DFT results

Sb3N5 [No. 63], (001) surface, 5.2 Å slab
functional: PBEsol
WF: 5.30 eV

ZrWC2 [No. 187], (11-20) surface, 9.3 Å slab
functional: LDA
WF: 3.58 eV

IrCo2 [No. 15], (001) surface, 4.2 Å slab
functional: PBE
WF: 5.12 eV

chromium disilicide (CrSi2) [No. 139], (110) surface, 4.3 Å slab
functional: PBE
remark: doubtful
WF: 4.33 eV
experiment: CrSi2 (P6222): work function = 3.78 eV

Ta2NbC3 [No. 189], (10-11) surface, 5.0 Å slab
functional: r2SCAN
remark: doubtful
WF: 4.75 eV

ordered GeS0.5Se0.5, neutral vacancy on the Ge sublattice (next to 2 S and 1 Se) in a sheet, supercell of 36 atoms
functional: PBEsol
WF: 4.78 eV

BaCuRuAs2 [I-4m2], (100) surface, 8.3 Å film
functional: vdW-DF-cx
WF: 3.68 eV

YIn3, (111) thin film, ~10 Å thick, outermost In replaced by Mg
functional: PBEsol
WF: 3.59 eV

ScNbSe2Te2, Sn substitutional on Sc in a sheet, 25% Sn substitution
functional: PBE
WF: 5.11 eV

TiNbSi2 [No. 71], (010) surface, 9.1 Å slab
functional: PBE
WF: 3.81 eV

HfMoN2 [No. 187], (11-20) surface, 8.9 Å slab
functional: PBEsol
WF: 3.96 eV

B33 ZrNi [Cmcm], (001) surface, 8.1 Å film
functional: SCAN
WF: 3.99 eV

NiAs-type TiAs [P63/mmc], (11-20) surface, 9.0 Å film
functional: PBE
WF: 4.19 eV

Fe3Ni2, (110) film, about 8 Å thick ({321} on the underlying cubic axes), with Mn for the outermost Fe
functional: PBE
WF: 4.24 eV

NbW [No. 65], (010) surface, 6.7 Å slab
functional: LDA
WF: 4.93 eV

MoCu2Al [P4/mmm], (110) surface, 3.9 Å film
functional: PBE
WF: 4.30 eV